DFT results

MgCrIn5 (space group P4/mmm); r2SCAN meta-GGA; on-site magnetic moment m_Mg -0.05 Bohr magnetons; on-site magnetic moment m_Cr 3.70 Bohr magnetons
Sc3ZrNi2 (space group Pmc2_1); r2SCAN meta-GGA; elastic shear modulus 29.5 GPa; E-modulus 79.7 GPa; Poisson's ratio 0.35; mass per unit volume 5.11 g/cm³; hydrostatic bulk modulus 89.7 GPa; universal anisotropic index 1.2
ScVRh2Sb2 (space group Pmn2_1); r2SCAN meta-GGA; energy offset between the first and second valence bands 0.17 eV
BaIn4Ga2 (space group Cmmm); r2SCAN meta-GGA; wavelength of the reflectance dip 410 nm; reflectance at the dip 69 %
Nb3In (space group P4/mmm); r2SCAN meta-GGA; average QTAIM atomic volume of Nb 17.9 Å³; average QTAIM atomic volume of In 20.9 Å³
Al (space group I4/mmm); r2SCAN meta-GGA; ε″ (interband, 0.5 eV) 37; ε″ (interband, 0.75 eV) 20; ε″ (interband, 1 eV) 24; ε″ (interband, 1.25 eV) 73; ε″ (interband, 1.5 eV) 39; ε″ (interband, 2 eV) 13
BaLa2H8 (space group Immm); HSE06 hybrid DFT; theoretical bandgap energy 2.3 eV
Cs3RbCo2Cl8 (space group P-3m1); r2SCAN+U+rVV10; magnitude of the Co quadrupole coupling constant 9.84 MHz; highest-frequency Co NQR line 2.11 MHz
LaAuAs (space group Cm); r2SCAN meta-GGA; E_f -1.1 eV/atom
MgHF3 (space group P21/m); r2SCAN+rVV10; hole effective mass along the a axis 1.9 m0; m*_h,b 9.0 m0
BaAcPd2P2 (space group P-3m1); r2SCAN meta-GGA; reflectivity at 450 nm 23 %; reflectivity at 550 nm 43 %; reflectivity at 633 nm 43 %; reflectivity at 650 nm 42 %
GdAg2CrO4 (space group P-3m1); r2SCAN+U; E_f -1.9 eV/atom